Calculated properties

Cd2TeSe (space group Cm), uniaxial strain ∥ [010]: -3% by DFT (r2SCAN) → computed minimum vertical band gap 0.786 eV
manganese titanium tin oxide (Mn2TiSnO6) (space group R3), same cell size and shape as Mn2ZrSnO6 by DFT (r2SCAN) → largest local spin magnetic moment μ_spin 4.506 μB